Calculations on Sn2Zn4AuCuLa2 (Amm2, no. 38) with r2SCAN+D3(BJ) yield a volume of 21 Å³ per atom.

Calculations on Zn6Te5S (Cm, no. 8) (+2% isotropic strain within the (001) plane) with HSE06+D3(BJ) yield a volume of 26 Å³ per atom.

With DFT-r2SCAN, we obtain for GaHg2AgSe4 (I-42m, no. 121) a volume of 27 Å³ per atom.

With rev-vdW-DF2, we obtain for Ga2AlBP4 (Amm2) a volume of 18 Å³ per atom.